Formula, Symmetry, Method, Remark, Result
tetragonal Pd-Ag compound Pd3Ag2, P4/mmm, DFT-HSE06, -, DOS within ~0.2 eV of EF 0.443 states/eV per atom
monoclinic Sb2STe2, C2/m, MACE-MPA-0 (machine-learned potential), doubtful: it includes the strain energy of another functional's geometry, ΔHf 0.00 eV atom⁻¹